Simulation summary

Formula  Symmetry  System  Theory  Remark  Result
fifth transition state in the aqueous cleavage of the Si-N bond of Si(NH2)3-NH2 (a cluster model of silicon nitride) by HF with H3O⁺  -  3 further explicit waters, etchant at 1 mol/L, its parts already together, associative path; at this point: Si-N breaks  B3LYP-D4/C-PCM  -  length of the Si–N bond to the leaving group 2.875 Å; imaginary frequency magnitude 92 cm-1
O interstitial in amorphous InGaZnO4  -  at a site where it rests at charge 0 as a peroxide ion, with O bonded to Ga at 1.95 Å, In at 2.29 Å, and O bonded to Ga at 1.90 Å, Zn at 1.97 Å  HSE06  a learned potential made the glass; not checked against measurements, and a related check on crystals missed; one site in one model  (0/2-) level relative to the valence band maximum 1.64 eV
hydroxylated α-cristobalite SiO2(101) with 4.9 single silanols per nm²  -  reaction O-H* + SiMe3(OMe) + NH3 → O-SiMe3* + MeOH + NH3 (first ligand exchange), surface supercell of 1.63 nm²  r²SCAN+rVV10  not checked against measurements  ΔE_coads, both molecules before reaction, negative means bound -1.54 eV; energy of reaction between isolated reactants and isolated products -0.33 eV; ΔE_rxn from the separated reactants to the separated products, at the most favourable site found -0.45 eV; ΔE_rxn from the separated reactants to the adsorbed products, prior to desorption -1.49 eV; desorption energy E_des of both volatile products 1.15 eV
O⁻ production by DEA to gas-phase ZrOF with ZrF as the neutral fragment  -  -  PBE0-D3(BJ)//ωB97X-D3(BJ)  not checked against measurements; a ground state's spin is unsure  0 K thermochemical limit for the reaction 6.38 eV
a free-standing (101) film of 6 cation layers cut from rutile (P42/mnm) TiO2  -  2×1 cell, with 1 H2O taken up on each face per 50 Å² cell  r²SCAN+rVV10  this method missed its lab check  surface energy γ (mean of both faces, relative to the crystal and free H2O at 0 K) 1.0 J m-2; E_ads per H2O on the clean slab (negative if exothermic) -1.576 eV
*MoOI → *MoO + *I over Mo(110)  -  -  harmonic transition-state theory on rev-vdW-DF2  this method missed its lab check on barriers  log10 of the forward rate constant in s⁻¹ at 200 °C 9.0; log10 of the forward rate constant in s⁻¹ at 300 °C 9.6; log10 of the forward rate constant in s⁻¹ at 400 °C 10.1; log₁₀(k_−1/s⁻¹), reverse step, per site with θ = 1 for each reacting adsorbate, T = 300 °C 11.7
hafnon (HfSiO4)  -  point defect B(i)  r²SCAN with HSE06 band edges  a lower state may be missing; an unsure finite-size correction; the host's gap may be too narrow  (3+/+) level relative to the valence band maximum 4.35 eV; (3+/+) level's depth below the conduction band minimum 2.89 eV
[Sc(H2PO4)(H2O)5]2+ in water  -  octahedral, singlet, ligand bound by 1 phosphoryl O, protonated at phosphoryl O ×2; ligand, in any protonation state: phosphate  ωB97M-V/SMD//B3LYP-D4 with no outer waters  -  E_HOMO -11.307 eV; LUMO energy (may be a diffuse state) 0.321 eV; continuum solvation energy -964.6 kJ/mol; total dipole moment (COM origin) 21.85 D
gas-phase reaction YCl3(SMe2) → YCl3 + Me2S  -  -  a collision-limit estimate on ωB97M-V//PBE0-D3(BJ)  not checked against measurements  log10(k∞,max/s⁻¹) at 200 °C 4.4; log10(k∞,max/s⁻¹) at 300 °C 6.7; log10(k∞,max/s⁻¹) at 400 °C 8.4
hexagonal GaN  -  nearest-neighbor v(Ga)–B(Ga) pair, charge -3, C1 symmetry, local vibrational mode: the 4th highest of 6 found about its light atoms, mostly of atoms other than the defect's B, in a phonon gap  r2SCAN  its lab check passed, but had no case like this; the defect has a further local mode, which wasn't calculated; further local modes may be missing  Δω_harm (¹¹B→¹⁰B at defect B) 0.4 cm-1
diamond cubic Si  Fd-3m  Mo on Si's site, charge 0, spin 1, about Td symmetry, nucleus: Mo with 4 Si at 2.44 to 2.45 Å, part of the defect and with the most spin  DD-PBE0 on HSE06 geometries  -  spin density integrated over the atom's Voronoi cell 1.695 electrons
Al-terminated θ-CuAl2(110) with one adsorbed Al atom per cell  -  cut with its top layer 1.35 Å above the next (Al) layer, termination variant 1, 163 Å² surface cell  r2SCAN  not checked against measurements  fraction of reflected electrons with conserved in-plane wavevector 0.75; electron interband reflection coefficient 0.25
GaAs  F-43m  ordered substitutional alloy with P occupying 1/4 of the As sites, Ga4As3P (P-43m), uncharged cell, pure shear stress on (111) along [11-2], other stresses zero  PBEsol  not checked against measurements; another distortion may set in much earlier; earlier instabilities weren't tested  ideal shear strength (first maximum of the true stress) 5.34 GPa; engineering shear strain at peak shear stress 28 %; relative change in ideal shear strength τ_max vs. the pure host 5.8 %
amorphous Ga-Zn-O with Ga:Zn = 2:1  -  Zn atom (bonded to 4 O at 1.89 to 2.06 Å), pristine, quenched model 2  LAK on r²SCAN geometries  such values missed their lab check; a learned potential made the glass  ⁶⁷Zn quadrupolar coupling constant C_Q 23.8 MHz
B3 AlSb  -  point defect Sn(Al), N_defect = 1e20 cm^-3, charge state +1, free-carrier scattering omitted  HSE06 (partly with r²SCAN force constants) + T-matrix and Boltzmann transport  the same calculation in r2SCAN missed its lab check on dopants that give free carriers; the defect's scattering is probably a little low  lattice thermal conductivity at 300 K with defect scattering from force-constant changes only 56.9 W/m·K
V2C  Pbcn  structure optimized with r2SCAN, axes chosen so that b > c > a  PBEsol  -  ballistic-limit conductance per cross-sectional area, current crossing the (001) plane 0.430 ×10¹⁵ S/m²; ballistic-limit conductance per cross-sectional area, current crossing the (100) plane 0.449 ×10¹⁵ S/m²; ballistic-limit conductance per cross-sectional area, current crossing the (010) plane 0.331 ×10¹⁵ S/m²; ballistic-limit conductance per cross-sectional area, current crossing the (110) plane 0.411 ×10¹⁵ S/m²; ballistic-limit conductance per cross-sectional area, current crossing the (101) plane 0.440 ×10¹⁵ S/m²; ballistic-limit conductance per cross-sectional area, current crossing the (011) plane 0.394 ×10¹⁵ S/m²
gaseous tris(N,N'-diisopropylformamidinato)indium (In(iPr-fmd)3)  -  C atom (bonded to 3 H and C; one of 12 alike), free gas-phase molecule  r²SCAN on r²SCAN+rVV10 geometries  -  Bader atomic charge q(C) in the electronic ground state -0.01 e; net Bader charge of the core-ionized carbon atom, core-hole charge included -1.09 e; range of initial-state C 1s core-level shifts among like atoms (max − min) 0.27 eV
initially bare Cu(110), after adsorbing 8.4 I per nm²  -  removal of one surface atom as CuI2(g), 0.72 nm² cell  RPBE//r²SCAN+rVV10  not checked against measurements; a rebuilt layer, which a real surface needn't reach; an upper bound  energy cost of removal at the easiest site found, with any ligands abstracted from the surface -0.23 eV
F on O's site in amorphous In-Zn oxide (In:Zn = 1:1)  -  mean over sites  HSE06  a learned potential made the glass; not checked against measurements  ΔE for filling V_O with ½F2 (q = +2 → +1, EF = E_CBM, negative if favorable) -4.22 eV
gas-phase reaction CH2NH → CH2N + H  -  -  r²SCAN+rVV10//PBE0-D3(BJ)  -  reaction enthalpy at 298 K 346.9 kJ/mol
p(2×2) asymmetric-dimer structure of clean Si0.5Ge0.5(100)  -  reaction AsH3 → AsH2* + H*, lateral cell area 1.22 nm², under 10 Pa of gas  transition-state theory on rev-vdW-DF2//r²SCAN+rVV10  this method missed its lab check on sticking probabilities; a by-product's leaving isn't counted; a lower path may exist; one random arrangement of the alloy; the product can fall back, so it assumes a further step that takes 1 s  log10 of the net rate per site in s⁻¹ at 150 °C, for this reaction in the absence of competing ones 4.4; log10 of the net rate per site in s⁻¹ at 250 °C, for this reaction in the absence of competing ones 2.2; log10 of the net rate per site in s⁻¹ at 350 °C, for this reaction in the absence of competing ones 0.0; log10 of the net rate per site in s⁻¹ at 450 °C, for this reaction in the absence of competing ones -1.5
zincblende CdS  -  point defect C(Cd), under the most favourable growth conditions for the dopant, Δμ_C = 0 eV and Δμ_Cd = -1.61 eV relative to the elemental phases  r²SCAN with HSE06 band edges  not checked against measurements  formation energy in the +2 charge state with the Fermi level at the valence band maximum 2.01 eV; formation energy in the +1 charge state with the Fermi level at the valence band maximum 3.05 eV; formation energy in the 0 charge state with the Fermi level at the valence band maximum 4.70 eV; formation energy in the -1 charge state with the Fermi level at the valence band maximum 6.99 eV; formation energy in the -2 charge state with the Fermi level at the valence band maximum 9.58 eV; E_form (EF at midgap) 4.10 eV
the gas-phase dissociation IrCp(CO)(SMe2)⁺ → IrCp(CO) + Me2S⁺  -  -  ωB97M-V//ωB97X-D3(BJ)  not checked against measurements; a ground state's spin is unsure  ΔE_diss(0 K) 4.41 eV
monoclinic HfO2  P21/c  point defect S(O), at the O site with 3 Hf neighbors (average distance 2.08 Å), spin moment 0 μB in the +8 charge state and 1 μB in the +7 charge state  HISS  it has rearranged away from the named sites; the same atoms are lower as another defect; one charge is never the lowest (negative U); an unsure charge correction; such values missed their lab check  E_rel (q = +8, from the q = +7 geometry) 3.30 eV; E_rel (q = +7, from the q = +8 geometry) 2.74 eV